{"formula": "amorphous InGaZnO4 (a-InGaZnO4)", "case": "O atom (bonded to 3 In and 1 Zn; 2.80 Å from the defect) at an O vacancy holding two H (charge 0; as two H on metals; the missing O was bonded to 2 Ga and 1 Zn; nearest metals Ga at 1.7 Å, Ga at 1.9 Å, Zn at 2.0 Å, Zn at 3.8 Å and In at 3.9 Å)", "xc": "LAK on r²SCAN geometries", "remark": "such values missed their lab check; a learned potential made the glass", "¹⁷O quadrupole coupling constant (C_Q) [MHz]": -1.59}